{"compound": "calomel (HgCl)", "observed": "bulk modulus 20.08 GPa (tetragonal, 298 K, isothermal, Hill average of single-crystal constants, pulse ultrasonic elastic constants)", "method": "r2SCAN", "bulk modulus [GPa]": 20}